Simulation summary

A Na–B defect pair (Na_{Mg}–B_{Mg}) in rock-salt MgO (charge -1, spin 1/2, about Cs symmetry, nucleus: Na with 6 O at 2.17 to 2.23 Å and 1 B at 2.56 Å, part of the defect, 2.56 Å from the atom with the most spin) was studied in DD-PBE0 on HSE06 geometries (remark: the isotropic part lacks core polarization), where its isotropic ²³Na hyperfine coupling a equals 7.92 MHz and its axial ²³Na hyperfine coupling b (A∥ = a + 2b) equals 0.59 MHz.